compound	symmetry	functional	imaginary dielectric function ε_2 (interband only) at 3 eV	imaginary dielectric function ε_2 (interband only) at 5 eV
NaAuGa3	I4mm	DFT (r2SCAN)	12	5.1